Computed values

compound, symmetry, case, theory, calculated band gap [eV], experimental value
Co2Ge, P4/nmm, -, GGA-PBEsol, 0.00, "Co2Ge (hexagonal, P63/mmc): band gap = 0 eV (metallic, no gap)"
Ni3Sn4, "R-3m, rhombohedral", "(0001) slab, 8.7 Å film", HSE06, 0.00, "bulk Ni3Sn4 (C2/m): band gap = 0 eV (metallic, no gap)"